Simulation summary

LDA (VWN) run on BaSrIr4CuSb3 (I212121) (remark: doubtful: it includes the strain energy of another functional's geometry) finished: mixing enthalpy with respect to P-4m2 Sr2Ir4CuSb3 and P-4m2 Ba2Ir4CuSb3 = 0.445 meV/atom